{"formula": "amorphous SiO2 with an areal OH density of 4.1 groups/nm²", "case": "reaction O-H* + O-GeH3* → (O)2GeH2* + H2 (later ligand exchange; following O-H* + Ge2H6 → O-GeH3* + GeH4; the grafted Ge is bonded to one O of the surface; GeH3 = germyl), 1.45 nm² slab cell", "xc": "rev-vdW-DF2//r²SCAN+rVV10", "remark": "not checked against measurements; may be largely strain; one patch of a glass that a learned potential made", "ΔE_rxn (separated products) [eV]": 0.42, "ΔE_rxn (adsorbed products, before desorption) [eV]": 0.34, "desorption energy E_des (gaseous product) [eV]": 0.08}
{"formula": "bare (001) surface of monoclinic HfO2", "case": "surface Hf atom (bonded to 4 O, and to C of the adsorbate; 0.9 Å below the adsorbate-free surface's top heavy atom) beside intact adsorbed SiMe3(NHSiMe3), surface coverage 0.95 nm⁻²", "xc": "r²SCAN on r²SCAN+rVV10 geometries", "remark": "the surface is metastable, as it has a lower form; at best metastable, as a reacted form is lower; a bond of the surface opens", "ground-state q_Bader(Hf) [e]": 2.50, "QTAIM charge of Hf in the presence of the core hole, including the hole's charge [e]": 2.63}